Within r2SCAN+rVV10, C9H10N2O (P-1) is found to have a ⟨q_Bader⟩(C) of 0.30 e, a ⟨q_Bader⟩(H) of 0.11 e, a ⟨q_Bader⟩(O) of -1.19 e and a ⟨q_Bader⟩(N) of -1.33 e. Within DFT-r2SCAN, monoclinic NaS3 (P21/c, monoclinic) is found to have a ⟨q_Bader⟩(Na) of 0.87 e and a ⟨q_Bader⟩(S) of -0.29 e.